Calculated properties

formula & symmetry & system & functional & remark & result \\
\hline
Ru & P63/mmc, #194 & substitutional-interstitial Ti-B pair (Ti on the Ru site), 96-site supercell, pair separation 2.12 Å, 2 common host neighbors, B coordinated by 5 Ru & RPBE on rescaled r²SCAN geometries & not checked against measurements & binding energy (positive for attraction) 0.133 eV \\
isolated F atom on suspended monolayer h-BN with one N monovacancy & - & relaxed defect asymmetric between its two sides, one designated the upper & RPBE-D3(0) on r²SCAN+rVV10 geometries & barely checked against measurements & E_ads at the preferred site (vs. isolated atom, > 0 if bound) 6.36 eV; deepest-site energy referenced to half the gas-phase F2 energy, negative if favorable -5.39 eV; ΔE vs a pristine-sheet adatom (deepest site) -4.57 eV \\
Ir & Fm-3m & Cl-O pair (Cl off-centre on a vacant Ir site and O off-centre on a vacant Ir site), 108-site supercell & PBEsol on rescaled r²SCAN geometries & the same calculation in r2SCAN missed its lab check on indium's pairs in Cu and Ag; may include binding to the vacancies beside the guests; the two sharing one site, which wasn't tried, may be lower; the interaction reaches far, so further shells and periodic images may matter & binding energy of the lowest-energy configuration found (positive = attractive) 1.740 eV \\
CuAl2 & I4/mcm & O-S pair (interstitial O and interstitial S), θ phase structure, 96-site supercell, 2.84 Å apart, sharing 2 host neighbours, O beside 4 Al, S beside 4 Al & RPBE on rescaled r²SCAN geometries & not checked against measurements; the lone S has another site of nearly the same energy; may not be converged with the k-mesh & binding energy (positive for attraction) 0.099 eV \\